- low-density amorphous InGaZnO$_{4}$ (5.53 g/cm³), O atom (bonded to 2 In and 1 Zn at 1.86 to 2.12 Å), quenched, defect-free, sample ID 3: LAK on r2SCAN geometries (remark: such values missed their lab check; a learned potential made the glass) quadrupole coupling C_Q of ¹⁷O 3.88 MHz